NbMoCN (P3m1), +1% uniaxial strain along [1-100] | LDA | density of states within about 0.2 eV of the Fermi level: 0.301 states/eV per atom
FeRu (R-3m) | AM05 (remark: not the ground state) | density of states within about 0.2 eV of the Fermi level: 1.360 states/eV per atom | mean Fermi velocity: 3.758 10⁵ m/s | spin polarisation near the Fermi level: -3.83 % | largest spin moment on one atom: 1.514 μB | energy relative to the P4/nmm structure: 58.73 meV/atom
YCd (Pm-3m) | WC (remark: doubtful: the average over energy may be far from the value at the Fermi level itself, and can even change the other way) | density of states within about 0.2 eV of the Fermi level: 1.142 states/eV per atom
Cr2Tl (I4/mmm), +3% biaxial strain in the (001) plane | LDA | density of states within about 0.2 eV of the Fermi level: 1.010 states/eV per atom | mean Fermi velocity: 2.778 10⁵ m/s
CaTiAsCl (Pmm2) | PBEsol (remark: doubtful) | density of states within about 0.2 eV of the Fermi level: 0.560 states/eV per atom | mean Fermi velocity: 2.549 10⁵ m/s | largest spin moment on one atom: 1.218 μB
WMoN2 (P3m1) | PBEsol | density of states within about 0.2 eV of the Fermi level: 0.640 states/eV per atom | shear modulus (Hill average): 77.89 GPa | Young's modulus (Hill average): 215.1 GPa | elastic constant C11: 373.7 GPa | elastic constant C12: 207.5 GPa | elastic constant C13: 248.6 GPa
ZnCu3O4 (I4mm), on the lattice of ZnSn3O4 | PBE+D3(BJ) | density of states within about 0.2 eV of the Fermi level: 0.377 states/eV per atom
CuInO2 (P4mm), at 8 GPa | PBE | density of states within about 0.2 eV of the Fermi level: 0.268 states/eV per atom | mean Fermi velocity: 6.025 10⁵ m/s
Sn2N2S (Immm) | WC (remark: doubtful) | density of states within about 0.2 eV of the Fermi level: 0.010 states/eV per atom
WMo2 (Fmmm), +1.5% uniaxial strain along [001] | PBE | density of states within about 0.2 eV of the Fermi level: 0.571 states/eV per atom | mean Fermi velocity: 7.369 10⁵ m/s
LaNiBN (P4/nmm), +2.4% biaxial strain in the (110) plane, other dimensions held | r2SCAN | density of states within about 0.2 eV of the Fermi level: 0.456 states/eV per atom | energy relative to the unstrained cell: 15.83 meV/atom | mean in-plane stress, positive in tension: 7.657 GPa
MgMnO2 (P4/mmm) | PBEsol (remark: not the ground state) | density of states within about 0.2 eV of the Fermi level: 0.280 states/eV per atom | mean Fermi velocity: 3.290 10⁵ m/s | spin polarisation near the Fermi level: -42.38 % | largest spin moment on one atom: 2.903 μB
L12 NbRu3 (Pm-3m) | BLYP | density of states within about 0.2 eV of the Fermi level: 1.225 states/eV per atom | mean Fermi velocity: 4.562 10⁵ m/s | shear modulus (Hill average): 109.0 GPa | Young's modulus (Hill average): 283.4 GPa | elastic constant C11: 333.1 GPa | elastic constant C12: 188.1 GPa
cubic perovskite SrWO3, on the lattice of BaWO3 | MS2 | density of states within about 0.2 eV of the Fermi level: 0.352 states/eV per atom
Ti4CN3 (Cmmm) | PBE | density of states within about 0.2 eV of the Fermi level: 0.357 states/eV per atom
SrZn2N2 (P2/m), +1.6% uniaxial strain along [100], other dimensions held | rev-vdW-DF2 | density of states within about 0.2 eV of the Fermi level: 0.211 states/eV per atom | energy relative to the unstrained cell: 1.538 meV/atom | uniaxial stress, positive in tension: 1.970 GPa